Simulation summary

Formula  Space group  Theory  Formation energy per atom [eV atom⁻¹]
Co₃SiTe₄  I4̄2m, #121  PET-OMat-S (machine-learned potential)  0.14
ZrGa₁₂  Fm3̄m, #225  TM  0.31